With r²SCAN, we obtain for Y3RhPt2Ga2Sn (Amm2) an unscreened Drude plasma frequency ħω_p of 3.77 eV, a minimum principal-axis bare plasma energy ħω_p,min of 3.01 eV, an energy of the lowest-lying plasmon of 14.67 eV, a fraction of incident sunlight absorbed by an opaque specimen of 48 %, a VLT (10 nm film) of 25 % and a hyperbolic bandwidth of 0.00 eV. With r2SCAN+rVV10, we obtain for CsCuPS$_3$ (No. 14) an electron effective mass of 1.30 m0.